Computed values

| Crystal | Symmetry | Functional | Result |
|---|---|---|---|
| intermetallic Mg₆AuIn | P4/mmm | r2SCAN | ρλ figure of merit along the worst transport axis 11.2 ×10⁻¹⁶ Ω m² |
| hafnium nickel arsenide (Hf₃Ni₇As₄) | C2/m | r2SCAN | ρλ figure of merit along the worst transport axis 34.5 ×10⁻¹⁶ Ω m² |
| indium tin antimonide (InSnSb) | P6₃mc | r²SCAN+rVV10 | ρλ figure of merit along the worst transport axis 19.0 ×10⁻¹⁶ Ω m² |
| intermetallic BaPd₂InGa | P4/nmm | r2SCAN | ρλ figure of merit along the worst transport axis 26.2 ×10⁻¹⁶ Ω m² |
| Ca2Ru5Ga9 | I4/mmm | r2SCAN | ρλ figure of merit along the worst transport axis 43.7 ×10⁻¹⁶ Ω m² |
| intermetallic RhIr₂Sn₄ | C2/m | r2SCAN | ρλ figure of merit along the worst transport axis 39.0 ×10⁻¹⁶ Ω m² |
| ordered Pd₃Ga₀.₅Al₀.₅ | Cmmm | r2SCAN | ρλ figure of merit along the worst transport axis 14.7 ×10⁻¹⁶ Ω m² |
| intermetallic Co₂Ni | Immm | r2SCAN | ρλ figure of merit along the worst transport axis 7.18 ×10⁻¹⁶ Ω m²; spin polarisation of the current 51 % |
| Y2CuSn | P21/m | r2SCAN | ρλ figure of merit along the worst transport axis 43.7 ×10⁻¹⁶ Ω m²; spin polarisation of the current 38 % |
| intermetallic CaCuAgSn₂ | I4̄m2 | r2SCAN | ρλ figure of merit along the worst transport axis 17.5 ×10⁻¹⁶ Ω m² |
| hafnium silver carbide (Hf₃AgC) | Cmcm | r2SCAN | ρλ figure of merit along the worst transport axis 29.7 ×10⁻¹⁶ Ω m² |
| intermetallic LaScAu₄ | P4/mmm | r2SCAN | ρλ figure of merit along the worst transport axis 16.9 ×10⁻¹⁶ Ω m² |